Computed values

InGaZnO₄ (P2/m, no. 10), magnesium at the zinc position (Mg_Zn), Ga and Zn ordered in rows, charge 0, atom: Zn with 5 O at 1.97 to 2.36 Å, 3.2 Å from the defect by HSE06 ΔSCF on r2SCAN geometries (remark: such values missed their lab check, which had only other elements) -> Zn 2p core-level shift (CLS) referenced to the ideal bulk crystal 0.05 eV
monoclinic HfO₂, titanium at the hafnium position (Ti_Hf), charge 0, atom: O with 1 Ti at 1.89 Å and 2 Hf at 2.11 to 2.18 Å, 1.9 Å from the defect by PBEsol ΔSCF on r2SCAN geometries (remark: such values missed their lab check) -> ΔE_B(O 1s) relative to the same site in the perfect lattice 0.09 eV, ΔE_B(O 1s) relative to the perfect-crystal O site average -0.15 eV
reactant adduct in the vapor-phase ligand-exchange step PtF₆ + AlCl₃ → PtClF₅ + AlCl₂F, spin multiplicity 3 by r2SCAN-D4//ωB97X-D3(BJ) (remark: not checked against measurements; strong spin-orbit coupling is left out) -> ΔH(298 K) relative to separated reactants -162.8 kJ mol⁻¹
polar orthorhombic (Pca21) ZrO2 with Al on 6.25% of the cation sites and compensating vacancies on 1.56% of the O sites, (111) film at +1% biaxial strain, one quasi-random Zr30Al2O63 cell, single domain, axis 1 the long one and 3 along the polarization as counted from fluorite by DFT-PBEsol (remark: not checked against measurements) -> second-order elastic constant C11 284 GPa, second-order elastic constant C22 352 GPa, second-order elastic constant C33 368 GPa, second-order elastic constant C23 123 GPa, second-order elastic constant C13 89 GPa, second-order elastic constant C12 109 GPa
thermal ALD recipe for IrSi (pulse order: CpIr(ethylene)2, SiH₃Cl) on IrSi(011) with Si surface termination (b < a < c cell), doses: 10 Pa for 2 s then 100 Pa for 10 s, with 5 s purges by a mean-field microkinetic model on optB88-vdW//rev-vdW-DF2 (worse than guessing on published processes) (remark: this model missed its lab check; growth from the precursor alone may be false; the model has no sink for the precursor's carbon, so any that stays limits growth; some by-products' volatility is assumed; self-limited growth, off the film's composition, with solid SiC favoured) -> net number of Ir atoms deposited per unit area per cycle at 300 °C 3.3 atoms/nm², net number of Si atoms deposited per unit area per cycle at 300 °C 5.5 atoms/nm²
RuAl (Pm3̄m, no. 221), strained along the (111) plane normal, no lateral cell relaxation by DFT-r2SCAN (remark: run without spin, though a magnetic state lies lower at the highest stress; past the first instability in r2SCAN) -> in-plane normal stress in the [11̄0] direction at the highest stress (tensile positive, compressive negative) 22.7 GPa, in-plane normal stress perpendicular to [11̄0] at maximum stress (tension positive) 22.7 GPa, smallest ruthenium–aluminum separation at maximum stress between atoms that were neighbours at zero strain 2.68 Å, length of the longest original Ru–Al bond at the stress maximum 3.36 Å, minimum Ru–Ru distance at maximum stress among atoms that are neighbors in the unstrained crystal 3.31 Å, maximum Ru-Ru distance at maximum stress among pairs that are neighbors at zero strain 3.31 Å
tetragonal (P42/nmc) phase of Hf₀.₅Zr₀.₅O₂ doped with Gd on 6.25% of cation sites, with 1.56% of the O sites vacant for charge compensation, Hf₁₅Zr₁₅Gd₂O₆₃ SQS supercell, one configuration, matched to the polar phase's (001) plane at 0% biaxial strain, own lowest-energy orientation by r2SCAN+rVV10 -> O effective coordination number 3.3, average bond length of O 2.145 Å
gaseous PMe2, name: dimethylphosphorus by ωB97M-V//ωB97X-D3(BJ) -> P 3p contribution to the orbital occupied by the extra electron at the optimized anion geometry 90 %, H 1s contribution to the orbital occupied by the extra electron at the optimized anion geometry 8 %, r_rms of the extra electron's orbital in the relaxed anion 1.8 Å
TaO(OH)₂-NHTaO(OH)₂ + H₂O₂ reaction (aq, Ta–N cleavage, O–O retained, cluster model of oxidized Ta nitride surface), 3 extra explicit H2O, [etchant] = 1 M, incoming ligand coordinates to the metal first by r2SCAN-D4/SMD//B3LYP-D4 (remark: this method missed its lab check; the change with temperature is unreliable; rough, as its top isn't a saddle; the metal has fewer neighbors than in many solids, so may react far more easily than its film; the metal may hold too few waters; ωB97M-V's barriers on metals are below measured ones; forms with a further bridge, which can be much lower, were left out) -> log10(k_Eyring/s⁻¹) per bond at 80 °C with 1 mol/L etchant 9.0
gas-phase dissociative electron attachment e⁻ + GeCl2(OtBu) → GeCl2⁻ + OtBu by ωB97M-V//ωB97X-D3(BJ) (remark: not checked against measurements) -> thermochemical threshold at 0 K 0.28 eV
a-Al₂O₃ with a surface OH coverage of 7.2 per nm², reaction Ti(NMe2)4 → TiC8H24N4(H)* (in which the surface's O-H bond parts, with what it took from the surface in brackets; Ti(NMe2)4 = tetrakis(dimethylamido)titanium), 1.11 nm² supercell by r2SCAN+rVV10 (remark: one patch of a glass that a learned potential made; the slab has a lower form) -> product-state length of the newly formed N–H bond 1.04 Å
Si₂N₂O (Cmc2₁, no. 36), hydrogen–fluorine defect pair (Hᵢ–F_O), charge -2, atom: N with 3 Si at 1.69 to 1.90 Å, 2.4 Å from the defect by HSE06 ΔSCF on r2SCAN geometries (remark: such values missed their lab check) -> N 1s core-level shift (CLS) referenced to the ideal bulk crystal -2.36 eV
NbRh3 (Pm-3m), (111) top surface, current in that plane and perpendicular to [10-1], single crystal with fully diffuse surfaces by r2SCAN + a Boltzmann size-effect model (remark: not checked against measurements; its bulk resistivity comes from a calculation that missed its lab check) -> resistivity of a 5 nm wide square wire at 295 K 26.8 μΩ-cm, resistivity of a 10 nm wide square wire at 295 K 17.9 μΩ-cm, resistivity of a 20 nm wide square wire at 295 K 13.2 μΩ-cm
one adsorbed Mo atom on a (110)-oriented Cu substrate compressed by 1.5% along both in-plane directions by RPBE (remark: not checked against measurements; the adatom is metastable, as it's lower once it enters or rearranges the surface; functionals disagree on its spin) -> lowest hopping diffusion barrier 0.143 eV, hopping diffusion barrier along the second easiest direction 1.209 eV, E_a for exchange with a surface atom 0.114 eV
wurtzite AlN with Lu on 33.3% of the cation sites, (0001) film at 0% biaxial strain, one quasi-random Al32Lu16N48 cell, uniform polarization reversal through the layered hexagonal structure by DFT-PBEsol (remark: not checked against measurements) -> ferroelectric switching barrier 279.7 meV per formula unit, energy offset of the reversed-polarization state from the starting state, without dopant migration 1.8 meV per formula unit, P_s = ΔP/2 along the c axis 108.0 μC/cm2
the reaction TaF5(g) + 13/4 SiH4(g) → TaSi2(s) + 5/4 SiF4(g) + 13/2 H2(g) by RPBE//rev-vdW-DF2 (remark: this method missed its lab check, putting depositions too far uphill) -> reaction energy without zero-point or thermal corrections -1.89 eV, reaction Gibbs energy at 200 °C with all gaseous species at partial pressures of 1 bar -3.54 eV, reaction Gibbs energy at 300 °C with all gaseous species at partial pressures of 1 bar -3.85 eV, reaction Gibbs energy at 400 °C with all gaseous species at partial pressures of 1 bar -4.17 eV
the reaction Mo((CH3)3CN)2(N(CH3)2)2* + O* → Mo((CH3)3CN)2(CH3NCH2)(N(CH3)2)* + OH* on Mo(111) by r2SCAN+rVV10//rev-vdW-DF2 (remark: the same calculation in rev-vdW-DF2 missed its lab check) -> E_a relative to separately adsorbed reactants 0.61 eV
gaseous HfClBr3, name: tribromochlorohafnium by ωB97X-D3(BJ) -> Hirshfeld charge q(Hf) 0.56 e, Hirshfeld charge q(Cl) -0.16 e, Hirshfeld charge on each Br atom -0.13 e
t-ZrO₂, beryllium at the zirconium position (Be_Zr), growth conditions chosen to minimise the dopant's formation energy, chemical potentials of -4.85 eV (Be) and -8.96 eV (Zr) referenced to the elements by r2SCAN with HSE06 band edges (remark: not checked against measurements) -> defect formation energy E^f for a mid-gap Fermi level 1.76 eV
rhombohedral BaTiO₃, boron at the barium position (B_Ba) by DFT-r2SCAN (remark: this charge state isn't settled) -> B–O nearest-neighbour bond length for charge 0 1.39 Å, B displacement from the ideal lattice site, charge state 0 1.72 Å
an isolated pair of neutral W and Bi atoms, lowest electronic state found, relative to the separate atoms by scalar-relativistic ωB97M-V (remark: not checked against measurements; lacks spin-orbit coupling, which matters here) -> interaction energy at a separation of 1.2 Å 152.6 eV, interaction energy at a separation of 1.3 Å 101.6 eV, interaction energy at a separation of 1.4 Å 67.75 eV, interaction energy at a separation of 1.5 Å 45.37 eV, interaction energy at a separation of 1.6 Å 29.55 eV, interaction energy at a separation of 1.8 Å 11.35 eV
4H-SiC, rhodium interstitial defect (Rhᵢ), net magnetization 2 μB (q = +1), 1 μB (q = 0), metastable geometry for q = +1 by DFT-HSE06 (remark: other motions may carry the capture; the carrier changes its orbital on the way; such barriers missed their lab check, and real ones can be far lower) -> ΔE_b for e⁻ capture (Marcus), initial charge state +1 1.31 eV
a-WO₃ with 4.1 OH/nm² (W native oxide model), MoO2Cl2 adsorbed on a full inhibitor layer of bis(dimethylamino)dimethylsilane (bound by SiMe2(NMe2)2 + 2 H* → SiC4H13N* + C2H7N; 2.0 per nm²), less one molecule per cell,, 1.46 nm² supercell by transition-state theory on HSE06-D3(BJ)//r2SCAN+rVV10 (remark: not checked against measurements; one patch of a glass that a learned potential made; with estimated vibrations) -> activation energy for molecular desorption from the Arrhenius equation at 400 °C 1.41 eV, log10 of the rate constant for non-dissociative desorption in s⁻¹ at 250 °C 4.2, log10 of the rate constant for non-dissociative desorption in s⁻¹ at 400 °C 7.3, log10 of the rate constant for non-dissociative desorption in s⁻¹ at 550 °C 9.2
HfSi(010), FeB structure type, smooth bare surface, primitive in-plane cell by PBEsol + Boltzmann transport (remark: the same calculation in r2SCAN missed its lab check on pure metals) -> complement of the specularity parameter, 1 - p (0 for specular scattering) 0.357, resistivity increase due to surface scattering times film thickness, per surface, for thick films, averaged over the direction of current flow 22.16 μΩ cm nm, Δρ·d per surface, thick-film limit, I ∥ [001] 28.52 μΩ cm nm, Δρ·d per surface, thick-film limit, I ∥ [100] 16.10 μΩ cm nm, 1 - p, unrelaxed (0 for a specular surface) 0.349, resistivity increase due to surface scattering times film thickness, per surface, for thick films with specularity set to zero 62.04 μΩ cm nm
amorphous Si₄₄N₆₂H₂₆ (a model of SiN:H at 20 at.% H concentration), reaction Si-N + CH3OH → Si-OCH3 + H-N of one molecule with one Si-N bond, one typical reaction site, bond length 1.76 Å, first shell of the attacked Si: 4 N, of the leaving N: 1 H and 2 Si at 103° and 121° to the bond by PBE0-D3(BJ) on r2SCAN+rVV10 geometries (remark: barely checked against measurements; the glass is a bond-switching model; other bonds change too; probably about 0.2 eV too low, to judge by coupled cluster on molecules; includes the molecule's move from another atom, where it may react more easily; the attacked bond doesn't fully break) -> E_act with respect to the molecule's most favorable state next to the bond 1.75 eV
bare TiN(100), ordered monolayer of the thiol C8H18S (R-SH → RS* + ½ H2, R = octyl), 3.74 molecules per nm², 1 per cell by optB88-vdW on rev-vdW-DF2 geometries (remark: not checked against measurements) -> per-molecule reaction energy ΔE_r (from the uncoated surface and gaseous reactant, ΔE_r < 0 favorable) -2.08 eV
CuAl₂ (I4/mcm, no. 140), freestanding (110) thin film (t = 0.99 nm), 9 atomic layers, symmetric Al termination, as-cut d_12 = 1.35 Å to the subsurface Al layer, T = 300 K, I ∥ [11̄1̄] by RPBE on rescaled r2SCAN geometries (remark: not checked against measurements) -> width-normalized ballistic conductance 12.6 G₀/nm, conductance per unit cross-section in the ballistic limit 0.965 ×10¹⁵ S/m², ratio of ballistic conductance per cross-sectional area to that of the bulk 0.994, (σ/τ)/(σ/τ)_bulk at equal constant τ 0.773
m-Hf₀.₅Zr₀.₅O₂ (space group P21/c) with substitutional Y at 3.12% and Sc at 3.12% of cation sites plus charge-compensating vacancies at 1.56% of O sites, fully relaxed, single Hf₁₅Zr₁₅YScO₆₃ SQS by r2SCAN+rVV10 -> mean static k value at fixed strain 18.2, lowest principal low-frequency permittivity at constant strain, electronic plus ionic 15.2, ε_2^S (static, ε_1^S ≤ ε_2^S ≤ ε_3^S, principal values) 19.0, largest principal static dielectric constant at fixed strain 20.4
clean W(110) surface, Si atom (in H7NSi3; bonded to 2 H and N, and to 2 W of the surface; Si-N 1.83 Å, Si-surface W 2.51 to 2.70 Å) of reacted trisilylamine (split into H8NSi3 (on W) and H (on W)), θ = 0.88 nm⁻² by RPBE ΔSCF on r2SCAN+rVV10 geometries (remark: its lab check passed, but had no case like this; other products may be lower) -> Si 2p3/2 XPS peak position on a Fermi-referenced binding-energy scale calibrated with one measured line 100.12 eV
clean Al(111) surface, O atom (bonded to C) of intact adsorbed CO, θ = 0.91 nm⁻² by r2SCAN+rVV10 -> bond length d(O-C) 1.14 Å, vertical position with respect to the top non-H surface atom prior to adsorption 3.3 Å
α-SnO (P4/nmm), interstitial Mo by r2SCAN+rVV10 with HSE06 band edges (remark: a lower state may be missing; this method missed its lab check) -> most positive thermodynamically stable charge state 1 e, lowest stable charge state 0.00 e
HfSiO4 (I41/amd), vacancy of Hf, charge +2, spin 1, about C2 symmetry, nucleus: Si with 4 O at 1.62 to 1.63 Å, 3.38 Å from the atom with the most spin by DD-PBE0 on HSE06 geometries (remark: the state is in doubt) -> Voronoi spin population of the atom -0.001 electrons